DFT results

With PBE0-D3(BJ), we obtain for the gas-phase reaction Mo(PhEt)(CO)3 → Mo(CO)3 + PhEt (PhEt: ethylbenzene) a shortest Mo-C distance to the leaving ligand in the reactant of 2.324 angstrom, a longest Mo-C bond length to the leaving ligand in the reactant of 2.358 angstrom, a total Wiberg-Mayer bond order to the dissociating ligand of 1.43, a Bader charge of the leaving ligand in the reactant of -0.18 e and a vertical electronic dissociation energy (unrelaxed fragments) of 293 kJ/mol.
Calculations on the gas-phase reaction MoO2Cl2(C2H4) → MoO2Cl2 + C2H4 with PBE0-D3(BJ) (remark: a ligand is only loosely held) yield a shortest Mo-C distance to the leaving ligand in the reactant of 3.518 angstrom, a longest Mo-C bond length to the leaving ligand in the reactant of 3.622 angstrom, a total Wiberg-Mayer bond order to the dissociating ligand of 0.04, a Bader charge of the leaving ligand in the reactant of 0.02 e and a vertical electronic dissociation energy (unrelaxed fragments) of 20 kJ/mol.